Computed values

VASP (PBEsol with hybrid band edges) gives BAs incorporating 10% BP and 10^18.75 beryllium atoms per cm³, grown at 900 °C with anion share 0.5 under a hydrogen pressure of 10^−3 bar and subsequently heat-treated at 575 °C (remark: an upper limit) a log10(compensating charge concentration [cm^-3]) of 12.